First-principles data

crystal & symmetry & measured & method & bulk modulus K [GPa] \\
\hline
Mg2Cd3ZnO6 & P2/m, #10 & - & SevenNet-l3i5 (machine-learned potential) & 113 \\
rutile NbO2 & - & NbO2 (I41/a): bulk modulus 235 GPa & DFT (PBEsol) & 254 \\
Cu3Ag & Pmm2, #25 & - & SevenNet-l3i5 (machine-learned potential) & 125 \\
KIrS2 & P-3m1, #164 & - & SevenNet-0 (machine-learned potential) & 58 \\
Zr3CuP & Cmcm, #63 & - & DFT (r2SCAN) & 120 \\
Ti4RuZn & P4/mmm & - & MACE-MPA-0 (machine-learned potential) & 139 \\
Al2BP2As & I-4m2, #119 & - & DFT (PBEsol) & 97 \\
Ga3AlBAs5 & R3m, #160 & - & PET-OMAD-S (machine-learned potential) & 74 \\